Computed values

DFT (r2SCAN) gives a single interstitial Pd atom in a-Ta₃₉Al₁₄N₄₇ (largest interstitial voids as initial sites, relaxed, arithmetic mean over sites) (remark: a learned potential made the glass) a Bader charge of Pd (at rest) of -0.93 e, a Bader volume of Pd (at rest) of 20.1 Å³, a magnetic moment of Pd (at rest) of 0 μB and a distance from Pd to its nearest atom (at rest) of 2.22 Å.